Compound; Case; Method; Remark; ⁷¹Ga NMR quadrupolar coupling parameter C_Q [MHz]
low-density a-InGaZnO4 model with ρ = 5.53 g·cm⁻³; "Ga atom (bonded to 4 O; 3.22 Å from the defect) at an O vacancy holding one H (charge -1; as H on metal; the missing O was bonded to 2 In and 1 Zn; nearest metals Zn at 1.7 Å, In at 1.7 Å, In at 2.3 Å, Zn at 3.2 Å and In at 3.3 Å)"; HSE06 on r²SCAN geometries; "such values missed their lab check; a learned potential made the glass; metals trap two of the electrons, and in HSE06 such forms are almost never as stable as charge +1; the sign means little, as η is near 1"; 16.7